We ran PBEsol on BaSrLaNbO<sub>6</sub> (Cm) (remark: doubtful: the cell and its end members may not have kept one structure) and found that its Ba<sub>2</sub>LaNbO<sub>6</sub>–Sr<sub>2</sub>LaNbO<sub>6</sub> mixing energy (C2/m endmembers as reference) is 3.639 meV/atom.